First-principles data

PBE+D3(BJ) gives W2Se3Te (P3m1, no. 156) (+2% (0001) biaxial strain, out-of-plane dimension fixed) a mean distance to the nearest neighbour of 2.584 Å, a shortest distance from Se to its first shell of neighbours of 2.551 Å and a longest distance from Se to its first shell of neighbours of 2.562 Å.